compound & space group & theory & remark & energy of mixing from SnGe2SeTe2 and SnGe2SeS2 in the P3m1 structure [meV/atom] \\
\hline
Sn₂Ge₄Se₂TeS₃ & #8 & optB86b-vdW & doubtful: it includes the strain energy of another functional's geometry & 18.90 \\